1. GaMgCsF$_{6}$ [Imma]: HISS theoretical HISS band gap 9.51 eV, theoretical difference between the lowest direct and fundamental band gaps (E$_{dir}$ − E$_{g}$) in HISS 0.13 eV
2. PbCd$_{3}$Ca$_{4}$ [I4/mmm], (114) facet: r2SCAN meta-GGA work function Φ 3.25 eV
3. TiBa$_{2}$O$_{4}$ [P2$_{1}$/c]: DD-r2SCANH with spin-orbit coupling theoretical band gap 7.01 eV
4. InNi$_{2}$Gd$_{2}$ [Cmmm], (041) facet: r2SCAN meta-GGA surface energy 1.16 J m-2
5. TiGeO4 [P-421m], temperature: 300, mass of: Ge, mass: 47.9: Boltzmann equation in r2SCAN, with Ge's mass set to 47.9 wave-like tunneling fraction of the lattice thermal conductivity at 300 K from the Boltzmann transport equation in r2SCAN with the mass of one element altered 10.61 %, relative weight of four-phonon processes in the scattering of heat-conducting phonons at 300 K after changing the mass of one atomic species (r2SCAN Boltzmann transport) 13.8 %, mean free path Λ$_{50}$ at which the normalized cumulative κ$_{lat}$ reaches 0.5 (r²SCAN BTE, one element's mass modified, T = 300 K) 9.2 nm, lattice thermal conductivity along the a axis at 300 K from the Boltzmann transport equation in r2SCAN with the atomic mass of one element changed 8.82 W/m-K, κ$_{L}$ along b at 300 K (r2SCAN, phonon BTE, modified mass for one element) 8.82 W/m-K, κ$_{L}$ along c at 300 K (r2SCAN BTE, mass of one atomic species changed) 8.72 W/m-K
6. Ta$_{4}$CN [C2/m]: r2SCAN, from the Fermi surface average plasma frequency 5.53 eV
7. Al$_{2}$Ti$_{6}$C [P$\bar{3}$m1]: r2SCAN meta-GGA (remark: the magnetic order is undecided) largest atomic magnetic moment 0.24 Bohr magnetons, μ$_{0M}$ 0.00 T, abs(P(E$_{F}$)) 0.00 %, E(lowest non-FM order) − E(FM) -3 meV per magnetic atom
8. Ir$_{3}$Ge$_{5}$ [P2$_{1}$/c]: r2SCAN meta-GGA cell volume per atom 16.5 A^3/atom
9. Al$_{2}$Te$_{2}$Se [Cc], temperature: 600, bands: hse06, carriers: electrons, doping: 19: strained cells' stresses (r2SCAN+rVV10) longitudinal modulus used as AMSET input 56 GPa
10. Au$_{4}$Pd$_{2}$Sr [I4/mmm], (111) facet: r2SCAN meta-GGA work function Φ 4.10 eV
11. BiLa$_{3}$O$_{6}$ [R$\bar{3}$], non-spin-polarized: r2SCAN meta-GGA cell volume per atom 18.1 A^3/atom
12. Ag2HgSiSeS3 [Cm]: r2SCANh total magnetic moment per atom 0.00 μB per atom
13. Y$_{3}$N$_{2}$ [R$\bar{3}$m], (01$\bar{1}$8) facet: r2SCAN+rVV10 surface energy 1.26 J m-2
14. ScTeSe [Cmcm]: r2SCAN+rVV10 shear modulus G 19 GPa, Young's modulus E 50 GPa
15. HfV2O7 [Pa-3]: r2SCAN meta-GGA E$_{f}$ -2.92 eV per atom
16. Ca$_{3}$SbBO$_{3}$ [P6$_{3}$/mmc]: an independent-particle absorption spectrum (r2SCAN, shifted to HSE06's gap) theoretical optical absorption edge minus bandgap 0.33 eV, optical birefringence at 589 nm 0.108, 589 nm refractive index 2.43
17. GaHg$_{2}$AgS$_{4}$ [I$\bar{4}$2m], temperature: 300: Boltzmann equation in the hybrid HSE06 HSE06-BTE ⟨κ$_{l}$⟩ at 300 K 0.78 W/m-K, min. principal κ$_{L}$ (300 K, BTE, HSE06) 0.71 W/m-K, ratio of largest to smallest principal lattice thermal conductivity at 300 K from the phonon Boltzmann equation at the HSE06 level 1.15, mean relative phonon linewidth at 300 K (BTE, HSE06) 4.58 %, relative coherence contribution to the lattice thermal conductivity at 300 K (BTE, HSE06) 14.65 %
18. MoVAlO$_{7}$ [Pnma]: r2SCAN+U E$_{f}$ -2.43 eV per atom
19. MoTe$_{2}$O$_{7}$ [P2$_{1}$/c]: r2SCAN+rVV10 E$_{f}$ -1.51 eV per atom
20. Ge2SeS2 [Cc], gap: HSE06, wavelength: 589, thickness: 500: r2SCAN+rVV10 with independent particles and HSE06's gap spread of the absorption onset energy E$_{onset}$ between polarisations 0.08 eV, optical absorption coefficient α at 589 nm 0.00 per μm, theoretical maximum solar cell efficiency for a film 500 nm thick 10.3 %, high-frequency dielectric constant ε$_{∞}$ in the independent-particle approximation 6.45
21. Na3CuTe2 [Pnma]: HSE06 hybrid DFT theoretical band gap 1.66 eV
22. Sb3SeS3 [P-1]: r2SCAN+rVV10 spin polarization of the current (negative for minority spin) 0.00 %, √⟨v_F²⟩ 6.51 10⁵ m/s, lowest plasma frequency ω$_{p}$ along any direction 0.77 eV, resistivity–MFP product 54.0 10⁻¹⁶ Ω m², best-axis ρλ product 21.5 10⁻¹⁶ Ω m², resistivity–mean free path product along the least favorable axis 327.4 10⁻¹⁶ Ω m²
23. AlCd$_{2}$AgSe$_{4}$ [I$\bar{4}$2m]: r2SCAN's bands fitted to HSE06's (with spin-orbit coupling) bandgap of the input band structure (HSE06 with SOC) 1.80 eV
24. MnNi7 [Fm-3m]: r2SCAN meta-GGA bulk modulus K 204 GPa